zirconium (P63/mmc, no. 194), Ni diffusion by exchange with a vacancy, substituting for Zr, as a complex with a vacant Zr site / PBEsol on r2SCAN geometries (remark: the same calculation in r2SCAN missed its lab check on differences between solutes) / diffusion activation energy at the equilibrium vacancy concentration 2.81 eV / Q at fixed vacancy concentration 0.63 eV
a-InGaZnO (In:Ga:Zn = 2:1:2) with one O atom replaced by F, O site, defect-free cell: d(O–Zn) = 1.88 Å, d(O–Ga) = 2.07 Å, d(O–In) = 2.16, 2.34 Å / DD-PBE0 (remark: a learned potential made the glass; not checked against measurements; one site in one model) / reaction energy ΔE for V_O (charge 0) + ½F2 → filled site (charge +1) with E_F at the conduction band minimum (negative if favourable) -4.42 eV / reaction energy ΔE for V_O (charge +2) + ½F2 → filled site (charge +1) with E_F at the conduction band minimum (negative if favourable) -4.43 eV
amorphous Si3N4 with F and NH surface densities of 4.3 and 4.3 nm⁻², respectively, reaction HfCp(NMe2)3 → Hf(C5H5)(NMe2)2* + NMe2* (opening one of the surface's Si-N bonds; HfCp(NMe2)3 = (cyclopentadienyl)tris(dimethylamido)hafnium), cell footprint 1.16 nm² / optB88-vdW//r2SCAN+rVV10 (remark: not checked against measurements; its edge-sharing tetrahedra may be unusually reactive; one patch of a glass that a learned potential made; the slab has a lower form) / reaction energy from the separated reactants to the adsorbed products -1.33 eV
α-cristobalite SiO2(101) with 4.9 single silanols per nm², O atom (in C10H11HfO; bonded to H and Hf; accepting an H bond from O, donating an H bond to O) of the adsorbed product of the step O-Hf(C5H5)2Cl* + H2O → O-Hf(C5H5)2(OH)* + HCl (earlier: HfCp2Cl2 binds at O-H and loses Cl as HCl), coverage 0.61 per nm² / PBEsol ΔSCF on r2SCAN+rVV10 geometries (remark: not checked against measurements; the product may have lower forms) / O 1s binding energy shift relative to O bonded to 2 H in gas-phase H2O -2.98 eV
*CH3CH2OH → *CH3CH2O + *H on CO*-precovered Rh(111), 9.9 CO* nm⁻², 1.01 nm² of surface per periodic cell / optB88-vdW//rev-vdW-DF2 (remark: not checked against measurements) / reaction energy for separately adsorbed reactants and products 0.45 eV
amorphous InGaZnO4 quenched at 270 K/ps, O atom (neighbours Zn at 1.98 Å (which has 4 O), Zn at 1.99 Å (5 O), In at 2.04 Å (4 O), Zn at 2.18 Å (4 O); 3.21 Å from the defect) at an O vacancy (charge +2; the missing O was bonded to 2 In and 1 Ga; nearest metals Ga at 1.9 Å, In at 2.4 Å, In at 2.6 Å, Ga at 3.5 Å and Ga at 3.5 Å), spectral broadening 1 eV, measured ZnO peak used as the energy calibration standard / LAK with a full core hole on r2SCAN geometries (remark: such values missed their lab check; a learned potential made the glass) / O K-edge XANES onset energy at σ = 0.25 Mb 530.15 eV / O K-edge XAS centroid (528–548 eV) 538.43 eV / O K-edge XAS peak position (1st of 5 peaks) 530.5 eV / energy of the 2nd of 5 peaks in the O K-edge XANES 534.7 eV / O K-edge absorption peak energy (3rd of 5 peaks) 537.9 eV / energy of the 4th of 5 peaks in the oxygen K-edge X-ray absorption spectrum 541.2 eV
a-WO3 with 4.1 OH/nm² (W native oxide model), bis(2,4-dimethylpentadienyl)ruthenium adsorbed, cell footprint 1.46 nm² / transition-state theory on r2SCAN+rVV10 (remark: not checked against measurements; one patch of a glass that a learned potential made) / Arrhenius activation energy of molecular desorption at 250 °C 1.07 eV / lg(A/s⁻¹) for desorption of the undissociated molecule, T = 250 °C 17.9 / log10(k_des/s⁻¹) for molecular desorption at 150 °C 5.2 / log10(k_des/s⁻¹) for molecular desorption at 250 °C 7.6 / log10(k_des/s⁻¹) for molecular desorption at 350 °C 9.3 / log10(k_des/s⁻¹) for molecular desorption at 450 °C 10.4
polar orthorhombic (Pca21) ZrO2 with Ti on 12.5% of the cation sites, (111) film at -2% biaxial strain, one quasi-random Zr28Ti4O64 cell / r2SCAN (remark: not checked against measurements) / lattice constant a 5.229 Å / unit-cell parameter b 4.991 Å / c lattice parameter 5.036 Å